DFT results

GGA-PBEsol predicts that BaCaHf<sub>2</sub>O<sub>6</sub> in No. 6 (+2.25% strain along [010], no Poisson relaxation) has an energy relative to the unstrained cell of 5.860 meV/atom and a uniaxial stress, positive in tension of 5.878 GPa. GGA-PBE gives CoSBr in No. 59 (remark: doubtful: it includes the strain energy of another functional's geometry) an energy of formation of -0.48 eV/atom.